First-principles data

Ca7NiSc16Se32 (C2/m); HSEsol; calculated band gap 1.30 eV
AgCdGaTe3 (C222_1); G0W0 with spin-orbit coupling; calculated band gap 1.12 eV
In2CrTe4 (C2/m); HSE06+D3; calculated band gap 0.00 eV
BaSr3Zr4O12 (Pm); DD-r2SCANH with spin-orbit coupling; calculated band gap 6.11 eV
Bi3MnNb12O36 (P1); HSEsol; calculated band gap 2.74 eV
Pb4Hf3TeO13 (R3m); HSE06; calculated band gap 2.51 eV
Ba2LaBiO6 (C2/m), start: r²SCAN; GW (G0W0 from r2SCAN); calculated band gap 3.90 eV [lab value: optical gap 1.77 eV (monoclinic double perovskite, powder, diffuse reflectance)]
Ca3Ga2P4 (C2/c); G0W0 with spin-orbit coupling; calculated band gap 2.01 eV
Ba2Bi2O5 (P21/c); HSE06+D3; calculated band gap 2.89 eV
Pt2S3 (R-3m); r2SCAN+D4; calculated band gap 0.00 eV
Rb2GeTeO6 (R3); r²SCAN; calculated band gap 3.50 eV
MgAl2O4 spinel (Fd-3m); r2SCAN+rVV10; calculated band gap 6.18 eV
Hg4CdTeSe4 (I-4); HSE06 (remark: without spin-orbit coupling); calculated band gap 0.12 eV
AgMg2AlSe4 (Pmn2_1); r2SCAN+rVV10; calculated band gap 2.55 eV
La2Al4O9 (Pbam); HSE06; calculated band gap 5.32 eV
Ca24FeRu5O36 (P-3); r²SCAN; calculated band gap 0.00 eV
TmAuW2O8 (P2/c); HSE06 (remark: 4f levels left out); calculated band gap 2.97 eV
Li3ScO3 (R-3); HSE06; calculated band gap 6.48 eV
zinc-blende ZnSe (F-43m); G0W0 with spin-orbit coupling; calculated band gap 2.70 eV [lab value: band gap 2.8 eV (cubic)]
Bi4O4Te3 (Amm2); HSE06; calculated band gap 0.00 eV
AgBiO2 (P21/m); vdW-DF3-opt2; calculated band gap 1.21 eV
Ag24CrSb7O32 (P1); HSE06; calculated band gap 1.19 eV
Na8Si7O18 (R-3m); HSE06; calculated band gap 6.50 eV
Al35WN36 (Cm); r²SCAN; calculated band gap 0.96 eV